We ran ωB97M-V/SMD//B3LYP-D4 on the second intermediate in the aqueous cleavage of the Si-N bond of SiF3-NHBH2 (a cluster model of SiBN) by water (helped by H3PO4) (3 further explicit waters, etchant at 1 mol/L, associative path; at this point: adduct) and found that its Si-N Wiberg bond order (bond to the leaving group) is 0.69, its intrinsic atomic orbital charge on the central Si is 1.97 e, its intrinsic atomic orbital charge on the leaving N is -0.96 e and its Si-O Wiberg bond order (new bond) is 0.65.